Within rev-vdW-DF2, the H-adatom-decorated vanadium-on-Mo defect in unsupported monolayer MoTe2 (2H phase) (remark: the same atoms are lower as another defect; not checked against measurements) is found to have a formation energy when neutral (from bcc V, H2 gas and bcc Mo) of 0.63 eV. Within r2SCAN+rVV10, Se on N's site in free-standing monolayer h-BN (remark: depends on the cell's size; not checked against measurements) is found to have a formation energy when neutral (from solid Se and N2 gas) of 5.75 eV. an adatom of Ti on free-standing monolayer GaSe was studied in r2SCAN+rVV10 (remark: the same atoms are lower as another defect; not checked against measurements), where its formation energy of the neutral defect relative to hcp Ti equals 2.19 eV. Within rev-vdW-DF2, tellurium atom replacing selenium in a free-standing InSe monolayer (remark: a lower bound, as the guest's own compounds aren't counted; not checked against measurements) is found to have an uncharged-defect formation energy (In-rich, μ_Te from solid Te) of -0.46 eV and an uncharged-defect formation energy (Se-rich, μ_Te from solid Te) of 0.43 eV. Nb on W's site beside N on Se's site in free-standing monolayer 2H-WSe2 was studied in rev-vdW-DF2 (remark: a lower bound, as the guest's own compounds aren't counted; not checked against measurements), where its neutral-state formation energy ΔHf (W-rich limit, Nb in equilibrium with bcc Nb and N with N2 gas) equals -0.76 eV and its neutral-state formation energy ΔHf (Se-rich limit, Nb in equilibrium with bcc Nb and N with N2 gas) equals -1.50 eV. Re on Mo's site in free-standing monolayer 2H-MoSe2 was studied in r2SCAN+rVV10 (remark: a lower bound, as the guest's own compounds aren't counted; not checked against measurements), where its formation energy E_f of the neutral defect in the Mo-rich limit, relative to hcp Re equals 1.87 eV and its formation energy E_f of the neutral defect in the Se-rich limit, relative to hcp Re equals -0.17 eV. W-site Na in free-standing 2H-WS2 single layer was studied in rev-vdW-DF2 (remark: a lower bound, as the guest's own compounds aren't counted; not checked against measurements), where its E_f (q = 0, W-rich, μ_Na = μ(bcc Na)) equals 5.05 eV and its E_f (q = 0, S-rich, μ_Na = μ(bcc Na)) equals 2.56 eV. the titanium adatom defect on an unsupported β-phase antimonene monolayer was studied in HSE06 (remark: not checked against measurements), where its formation energy of the neutral defect relative to hcp Ti equals 1.27 eV. Co_Pd in free-standing monolayer penta-PdSe2 was studied in rev-vdW-DF2 (remark: not checked against measurements), where its formation energy when neutral (from hcp Co and fcc Pd) equals 0.83 eV. Within rev-vdW-DF2, V_MoV_S vacancy complex on adjacent sites in freestanding monolayer 2H-MoS2 (remark: not checked against measurements) is found to have an E^f[X⁰] with bcc Mo and α-S as reference states of 7.93 eV, an E_f (q = 0, Mo-rich) of 6.59 eV and an E_f (q = 0, S-rich) of 5.26 eV. Al adsorbed on free-standing single-layer GaS was studied in rev-vdW-DF2 (remark: not checked against measurements), where its E_form (neutral, fcc Al reference) equals 2.31 eV. S_Se in free-standing monolayer Janus 2H-MoSSe was studied in rev-vdW-DF2 (remark: not checked against measurements), where its formation energy when neutral (from α-S and solid Se) equals -0.47 eV.